DFT results

- cubic Cs₂CaZnBr₆ in #225: PBE+D3(BJ) calculated direct gap Eg,dir 2.496 eV
- trigonal YLuO₃ in #156, under uniaxial strain of +2.4% in the [0001] direction: GW (G₀W₀@PBE) (remark: doubtful: the result may have an error that comes from the set-up or the analysis) calculated direct gap Eg,dir 4.395 eV
- MoSTe in R3m: GW (G₀W₀@PBE) calculated direct gap Eg,dir 1.689 eV
- PbSnO2, sheet, +1% biaxial strain in its plane: PBE0@PBE calculated direct gap Eg,dir 4.026 eV
- GaP in Pa-3: DFT-PBEsol calculated direct gap Eg,dir 0.247 eV; vs experiment: GaP (F-43m): smallest direct gap 2.77 eV (E0 transition)
- HfZrTi2O8 in I-4, +2.4% biaxial strain in the (001) plane: GW (G₀W₀@PBEsol) calculated direct gap Eg,dir 4.845 eV
- wurtzite ZnS, under biaxial strain of -1% in the (0001) plane: PBE0@PBE calculated direct gap Eg,dir 4.142 eV; vs experiment: unstrained ZnS (2H, P63mc): band gap 3.91 eV (2 K, gap at Gamma)
- trigonal ScCu₂InO₄ in #164: GW (G₀W₀@PBE) calculated direct gap Eg,dir 2.001 eV